Relaxed structures from a DFT study of S on C's site in C (Fd-3m)

They can include metastable forms, forms that only their symmetry keeps from distorting, and reference structures, such as a clean host or a free molecule. Many lattices were held, and may come from another functional. Learned potentials proposed many of the starting structures, and made any amorphous part.

A supercell with the defect (215 C and 1 S atoms, charge -1, net moment 1 μB), relaxed in HSE06:
216
Lattice="0 0 10.6793 0 -10.6793 0 10.6793 0 0" pbc="T T T"
C 2.009 -4.85 0.225
C 0.444 -10.235 0.443
C 4.003 -10.235 0.447
C 7.561 -10.235 0.447
C 9.338 -8.459 0.441
C 2.225 -8.448 0.446
C 0.415 -6.674 0.42
C 4.059 -6.71 0.391
C 7.566 -6.675 0.448
C 9.334 -4.893 0.435
C 0.408 -3.095 0.422
C 7.565 -3.111 0.448
C 2.224 -1.344 0.442
C 9.337 -1.327 0.442
C 5.789 -8.452 0.452
C 5.793 -4.897 0.465
C 3.984 -3.152 0.466
C 5.78 -1.34 0.451
C 3.114 -9.338 1.335
C 6.676 -9.346 1.338
C 10.231 -9.348 1.332
C 1.323 -7.565 1.33
C 4.904 -7.561 1.342
C 8.454 -7.568 1.335
C 6.687 -5.785 1.347
C 10.224 -5.786 1.321
S 3.116 -5.523 1.334
C 1.285 -4.001 1.279
C 8.456 -4.002 1.334
C 3.116 -2.241 1.334
C 6.689 -2.215 1.344
C 10.223 -2.216 1.323
C 1.337 -0.45 1.331
C 4.893 -0.449 1.337
C 8.455 -0.439 1.334
C 4.948 -3.999 1.389
C 2.227 -10.237 2.223
C 5.785 -10.234 2.227
C 9.348 -10.237 2.222
C 0.439 -8.456 2.218
C 7.571 -8.459 2.229
C 4.003 -8.448 2.225
C 5.815 -6.673 2.25
C 9.344 -6.676 2.221
C 0.439 -4.9 2.202
C 7.577 -4.893 2.234
C 2.25 -3.154 2.2
C 5.824 -3.094 2.245
C 9.347 -3.112 2.22
C 0.452 -1.342 2.217
C 4.008 -1.344 2.226
C 7.573 -1.327 2.226
C 2.166 -6.721 2.284
C 4.225 -4.851 2.441
C 1.338 -9.344 3.111
C 4.896 -9.341 3.116
C 8.461 -9.348 3.115
C 3.119 -7.565 3.126
C 6.691 -7.571 3.124
C 10.234 -7.564 3.113
C 1.326 -5.783 3.124
C 8.463 -5.786 3.118
C 6.706 -3.999 3.139
C 10.239 -4.007 3.105
C 1.347 -2.243 3.103
C 4.91 -2.219 3.128
C 8.463 -2.222 3.116
C 3.118 -0.45 3.112
C 6.68 -0.441 3.118
C 10.242 -0.449 3.11
C 4.998 -5.788 3.217
C 3.171 -4.001 3.165
C 0.45 -10.237 3.999
C 4.007 -10.235 4.005
C 7.569 -10.234 4.006
C 2.232 -8.457 4.011
C 5.79 -8.456 4.01
C 9.349 -8.456 4.004
C 0.436 -6.672 4.013
C 4.029 -6.674 4.034
C 7.58 -6.676 4.015
C 2.247 -4.9 4.011
C 9.351 -4.895 4.003
C 0.455 -3.122 3.995
C 4.027 -3.096 4.041
C 7.582 -3.11 4.014
C 2.233 -1.343 3.998
C 5.792 -1.33 4.011
C 9.353 -1.335 4.001
C 5.852 -4.898 4.071
C 3.118 -9.349 4.898
C 6.678 -9.346 4.898
C 10.239 -9.347 4.89
C 1.336 -7.564 4.895
C 4.904 -7.571 4.911
C 8.462 -7.568 4.897
C 3.128 -5.787 4.905
C 6.712 -5.783 4.931
C 10.232 -5.785 4.896
C 1.345 -4.008 4.89
C 4.92 -4 4.924
C 8.466 -4.003 4.899
C 3.126 -2.216 4.906
C 6.683 -2.222 4.901
C 10.242 -2.227 4.887
C 1.34 -0.449 4.887
C 4.899 -0.441 4.899
C 8.459 -0.445 4.894
C 2.228 -10.237 5.781
C 5.786 -10.233 5.789
C 9.347 -10.234 5.782
C 0.446 -8.456 5.78
C 4.008 -8.46 5.792
C 7.567 -8.455 5.787
C 2.228 -6.676 5.785
C 5.796 -6.676 5.799
C 9.344 -6.674 5.785
C 0.446 -4.895 5.778
C 4.015 -4.893 5.795
C 7.582 -4.896 5.801
C 2.23 -3.113 5.782
C 5.795 -3.11 5.8
C 9.349 -3.114 5.78
C 0.448 -1.335 5.776
C 4.007 -1.327 5.792
C 7.568 -1.333 5.787
C 1.334 -9.348 6.668
C 4.895 -9.347 6.681
C 8.454 -9.346 6.674
C 3.115 -7.568 6.674
C 6.677 -7.567 6.682
C 10.232 -7.567 6.667
C 1.332 -5.785 6.666
C 4.899 -5.785 6.682
C 8.455 -5.783 6.674
C 3.115 -4.002 6.673
C 6.681 -4.002 6.684
C 10.23 -4.003 6.663
C 1.334 -2.221 6.666
C 4.897 -2.221 6.681
C 8.455 -2.224 6.673
C 3.115 -0.439 6.674
C 6.675 -0.445 6.679
C 10.235 -0.445 6.669
C 0.434 -6.675 7.549
C 9.328 -4.895 7.546
C 0.436 -3.109 7.547
C 0.443 -10.234 7.559
C 4.002 -10.235 7.568
C 7.562 -10.233 7.567
C 2.221 -8.459 7.558
C 5.783 -8.455 7.57
C 9.342 -8.455 7.562
C 4.002 -6.675 7.563
C 7.565 -6.673 7.564
C 2.216 -4.892 7.552
C 5.784 -4.893 7.569
C 4.002 -3.111 7.564
C 7.562 -3.113 7.567
C 2.223 -1.327 7.556
C 5.783 -1.333 7.571
C 9.342 -1.333 7.561
C 1.326 -7.57 8.438
C 3.102 -5.785 8.442
C 10.197 -5.783 8.417
C 1.311 -3.999 8.423
C 8.445 -4.002 8.448
C 3.105 -2.215 8.44
C 10.228 -2.222 8.446
C 1.332 -0.441 8.449
C 3.111 -9.346 8.453
C 6.67 -9.345 8.459
C 10.231 -9.345 8.451
C 4.893 -7.562 8.455
C 8.447 -7.566 8.452
C 6.677 -5.783 8.452
C 4.887 -4.005 8.456
C 6.669 -2.225 8.46
C 4.891 -0.446 8.461
C 8.45 -0.444 8.454
C 2.223 -10.234 9.344
C 5.779 -10.234 9.35
C 9.339 -10.233 9.343
C 0.439 -8.456 9.339
C 3.997 -8.452 9.34
C 7.559 -8.454 9.346
C 2.2 -6.673 9.314
C 5.793 -6.669 9.336
C 9.33 -6.675 9.333
C 0.379 -4.897 9.277
C 3.984 -4.896 9.336
C 7.56 -4.893 9.344
C 2.204 -3.094 9.305
C 9.329 -3.109 9.333
C 0.438 -1.329 9.336
C 3.999 -1.34 9.349
C 7.557 -1.333 9.346
C 5.777 -3.119 9.352
C 1.232 -5.788 10.131
C 1.333 -9.341 10.233
C 4.89 -9.341 10.239
C 8.448 -9.347 10.234
C 3.107 -7.561 10.225
C 6.674 -7.562 10.236
C 10.218 -7.57 10.225
C 4.904 -5.778 10.225
C 8.447 -5.784 10.23
C 3.061 -3.999 10.181
C 6.673 -4.005 10.242
C 10.205 -3.999 10.209
C 1.322 -2.218 10.219
C 4.885 -2.24 10.244
C 8.448 -2.22 10.231
C 3.112 -0.449 10.236
C 6.667 -0.446 10.238
C 10.23 -0.441 10.23
